Pb3TiSn2O9 (space group P3m1), neutral Pb vacancy (site 1 of 3), 30-atom cell; r2SCAN; average outward breathing displacement of the defect's nearest neighbours 0.131 Å; maximum change in position of a host atom 0.176 Å